AuTaN₂ [P4₂/mcm] by r2SCAN -> mass density 10.31 g cm⁻³, energy relative to the most stable decomposition products 577 meV/atom, atomization energy per atom 5.48 eV atom⁻¹
TiTa₃Si₂ [Cmmm] by r2SCAN -> mean atomic volume 15.8 Å³ per atom
Mo₃N₃H [P321], (0001) slab, alternate slab termination by r2SCAN -> γ_surf 0.12 J m⁻²
Sb₂P₂TeO₈(PO₄)₂(P₂O₇) [R3̄] by HSE06 -> computed direct band gap 3.29 eV, computed Eg (with SOC) 3.10 eV
Tm₄Rh₇Ge₆ [Im3̄m] by r2SCAN -> mass density 10.74 g cm⁻³, energy relative to the most stable decomposition products -70 meV/atom, density of states at the Fermi level 0.46 per eV per atom
Cs₃LuH₆ [P1̄] by HSE06 -> ΔHf -0.32 eV atom⁻¹
LaBiO₂S [I4mm] by G0W0@r²SCAN (with r²SCAN's spin-orbit coupling added) -> computed direct QP gap (G₀W₀+SOC) 2.65 eV, computed energy difference between the lowest direct and fundamental quasiparticle gaps (G₀W₀ including spin–orbit coupling) 0.03 eV
CuAl₃PN₅ [P2₁], (101) slab by r2SCAN -> γ_surf 2.06 J m⁻²